Calculated properties

rev-vdW-DF2 predicts that the sublimation Cu4(C3H5O2)4(s) → Cu4(C3H5O2)4(g) (C3H5O2 has SMILES CCC(=O)[O-]) (ordered model of a disordered molecular solid, P1̄ symmetry, primitive-cell Z = 2) (remark: this method missed its lab check on differences between like compounds; the crystal's bond lengths may be wrong, to judge by measurements; this functional's sublimation energies depend on the pseudopotentials) has a ΔE_sub (static, no vibrations) of 172.7 kJ mol⁻¹, a ΔH_sub(298 K) estimated as ΔE_static − 2RT of 167.7 kJ mol⁻¹, a crystal dissociation energy into unrelaxed monomers of 188.5 kJ mol⁻¹ and a conformational energy change from the in-crystal to the relaxed gas-phase geometry of -15.9 kJ mol⁻¹.
r²SCAN-D4//rev-vdW-DF2 predicts that solid V(NMe2)4 (molecular crystal, space group P1̄, Z = 4 in the primitive cell) (remark: the same calculation in rev-vdW-DF2 missed its lab check on differences between like compounds) has a ΔE_sub (static, no vibrations) of 81.4 kJ mol⁻¹, a Δ_subH at 298 K of 77.3 kJ mol⁻¹ and a van der Waals (D4) contribution to the static-lattice sublimation energy of 53.2 kJ mol⁻¹.
rev-vdW-DF2 predicts that solid Gd(C12H22NO2)3 (C12H22NO2 has SMILES CCC(C=C([O-])C(C)(C)C)=NCCOC) (P1̄ molecular solid, 2 f.u. in each primitive cell, hypothetical packing borrowed from the analogous neodymium compound) (remark: this method missed its lab check on differences between like compounds; this functional's sublimation energies depend on the pseudopotentials) has a ΔE_sub (static, no vibrations) of 184.8 kJ mol⁻¹, a ΔH_sub(298 K) estimated as ΔE_static − 2RT of 179.8 kJ mol⁻¹, a crystal dissociation energy into unrelaxed monomers of 200.2 kJ mol⁻¹ and a conformational energy change from the in-crystal to the relaxed gas-phase geometry of -15.4 kJ mol⁻¹.
PBE0-D4//rev-vdW-DF2 gives the transfer of 2 Be(BH₄)₂ units from the solid to the gas phase as Be₂B₄H₁₆ (structural motif: chains, space group: I41cd, formula units per primitive cell: 8) (remark: the same calculation in rev-vdW-DF2 missed its lab check on differences between like compounds) a ΔE_sub (static, no vibrations) of 101.7 kJ mol⁻¹ and a Δ_subH at 298 K of 95.5 kJ mol⁻¹.
r²SCAN+rVV10//rev-vdW-DF2 predicts that solid Cu(C7H10)(tfac) (C7H10 has SMILES C=C(C)C#CCC) (molecular crystal, space group P1̄, Z = 2 in the primitive cell) (remark: the same calculation in rev-vdW-DF2 missed its lab check on differences between like compounds) has a ΔE_sub (static, no vibrations) of 131.7 kJ mol⁻¹ and a Δ_subH at 298 K of 127.0 kJ mol⁻¹.
r²SCAN-D4//rev-vdW-DF2 gives the sublimation 1/2 Ti2(C4H11N)4(NtBu)2Cl4(s) → TiC12Cl2H31N3(g) (C4H11N has SMILES CC(C)(C)N) (molecular crystal, space group P21/c, Z = 2 in the primitive cell) (remark: the same calculation in rev-vdW-DF2 missed its lab check on differences between like compounds) a ΔE_sub (static, no vibrations) of 163.8 kJ mol⁻¹ and a ΔH_sub(298 K) estimated as ΔE_static − 2RT of 158.8 kJ mol⁻¹.
PBE0-D4//rev-vdW-DF2 predicts that solid Co(C8H17N4)2 (C8H17N4 has SMILES CN(C)N=CC=N[N-]C(C)(C)C) (molecular crystal, space group P1̄, Z = 2 in the primitive cell) (remark: the same calculation in rev-vdW-DF2 missed its lab check on differences between like compounds) has a ΔE_sub (static, no vibrations) of 116.1 kJ mol⁻¹, a ΔH_sub(298 K) estimated as ΔE_static − 2RT of 111.1 kJ mol⁻¹ and a van der Waals (D4) contribution to the static-lattice sublimation energy of 128.7 kJ mol⁻¹.
r²SCAN-D4//rev-vdW-DF2 gives solid Zn(tmeda)(C3H9SiTe)2 (C3H9SiTe has SMILES C[Si](C)(C)[Te-]) (ordered model of a disordered molecular solid, P21/c symmetry, primitive-cell Z = 4) (remark: the same calculation in rev-vdW-DF2 missed its lab check on differences between like compounds) a ΔE_sub (static, no vibrations) of 127.9 kJ mol⁻¹, a ΔH_sub(298 K) estimated as ΔE_static − 2RT of 122.9 kJ mol⁻¹ and a van der Waals (D4) contribution to the static-lattice sublimation energy of 76.1 kJ mol⁻¹.
PBE0-D4//rev-vdW-DF2 predicts that 1/2 Nb₂Br₁₀(s) → NbBr₅(g) (crystalline molecular solid, P1̄ symmetry, primitive-cell Z = 1) (remark: the same calculation in rev-vdW-DF2 missed its lab check on differences between like compounds) has a ΔE_sub (static, no vibrations) of 99.0 kJ mol⁻¹ and a Δ_subH at 298 K of 94.2 kJ mol⁻¹.
rev-vdW-DF2 gives solid Al(C19H36N3)Cl2 (C19H36N3 has SMILES CC(C)N(C(=NC1CCCCC1)[N-]C1CCCCC1)C(C)C) (molecular crystal, space group C2/c, Z = 2 in the primitive cell) (remark: this method missed its lab check on differences between like compounds; this functional's sublimation energies depend on the pseudopotentials) a ΔE_sub (static, no vibrations) of 158.6 kJ mol⁻¹, a ΔH_sub(298 K) estimated as ΔE_static − 2RT of 153.7 kJ mol⁻¹, a crystal dissociation energy into unrelaxed monomers of 163.7 kJ mol⁻¹ and a conformational energy change from the in-crystal to the relaxed gas-phase geometry of -5.1 kJ mol⁻¹.
rev-vdW-DF2 gives solid W(iPr-amd)(C5Me5)(CO)2 (molecular crystal structure, sp. gr. P212121, primitive cell containing 4 f.u.) (remark: this method missed its lab check on differences between like compounds; this functional's sublimation energies depend on the pseudopotentials) a ΔE_sub (static, no vibrations) of 140.9 kJ mol⁻¹, a ΔH_sub(298 K) estimated as ΔE_static − 2RT of 136.0 kJ mol⁻¹, a crystal dissociation energy into unrelaxed monomers of 145.0 kJ mol⁻¹ and a conformational energy change from the in-crystal to the relaxed gas-phase geometry of -4.1 kJ mol⁻¹.
PBE0-D4//rev-vdW-DF2 predicts that solid Ca(hmds)2(tmeda) (molecular crystal, space group C2/c, 2 formula units per primitive cell, hypothetical packing copied from the Sr analogue) (remark: the same calculation in rev-vdW-DF2 missed its lab check on differences between like compounds) has a ΔE_sub (static, no vibrations) of 138.6 kJ mol⁻¹, a ΔH_sub(298 K) estimated as ΔE_static − 2RT of 133.7 kJ mol⁻¹ and a van der Waals (D4) contribution to the static-lattice sublimation energy of 144.1 kJ mol⁻¹.